{"formula": "the reaction Ru(EtCp)(dmpd)* → Ru(EtCp)* + dmpd* on Ru(10-15) precovered with 5.9 NH per nm²", "case": "1.69 nm² cell, dmpd: 2,4-dimethylpentadienyl", "xc": "RPBE//rev-vdW-DF2", "remark": "the layer rearranges into a higher form than its reference, and a lower one may exist; the search may have missed a lower arrangement of the layer", "TS energy vs. gas-phase reactant [eV]": 1.30}
{"formula": "the reaction MoH2(EtCp)2* → MoH2(cyclo[C(CH2CH2)CHCHCHCH])(EtCp)* + H* on Mo(110) precovered with 9.1 NH per nm²", "case": "1.75 nm² cell", "xc": "rev-vdW-DF2", "remark": "this method missed its lab check on clean surfaces' barriers; the layer has a lower arrangement that the search missed; the program warned about an electronic state; the layer rearranges into a higher form than its reference, and a lower one may exist", "TS energy vs. gas-phase reactant [eV]": -1.26, "difference in gas-referenced transition-state energy between the covered and clean surfaces (covered − clean) [eV]": 2.81}